DFT results

According to HSE, La4WSi5O18 (space group P1) has a theoretical band gap of 2.78 eV.
At the G0W0@r2SCAN level, LiGe3SbTe5 (space group R3m) shows a theoretical G₀W₀ quasiparticle band gap of 1.04 eV.
At the r2SCAN+U+rVV10 level, CrP2O7 (space group P21) shows a bulk modulus of 69 GPa.
According to r2SCAN+rVV10, without spin-orbit coupling, averaged at 300 K, over all directions, Li3Ni4SbO8 (space group C2/m) has a direction-averaged hole mass of 1.97 m_0.
According to r2SCANh, Ga24ZrSi5O48 (space group P2/m) has a theoretical band gap of 4.35 eV.
At the r2SCANh level, PbIn7Ga24N32 (space group P-43m) shows a theoretical band gap of 0.00 eV.
According to r2SCAN+DMFT at 600 K, Ba2CuIrO6 (space group I4/m) (double counting: following, kelvin: 600) has a percentage of magnetic-ion-derived states at the poorer edge of the DMFT gap E_g, reported as 0 if E_g is zero or set by a wide band of 0.00 %.
According to HSE06, as a correction to r2SCAN+rVV10, the (210) surface of ZnIn2GeN4 (space group Pc) has an IP (HSE06) of 6.02 eV and an E_vac − E_C (HSE06) of 4.24 eV.
According to r²SCAN, TiTaSb (space group I4/mmm) has an average volume per atom of 19.4 Å³/atom.
At the r²SCAN level, the (21-1) surface of Ti4TaIr (space group C2/m) shows a specific surface energy of 2.33 J/m2.
At the r²SCAN level, Be7ZnSn8Sb16 (space group I-4) shows an average volume per atom of 28.6 Å³/atom.
According to r2SCAN+U, Ti3V5O16 (space group Cm) has a magnetization M of 0.21 μB/atom.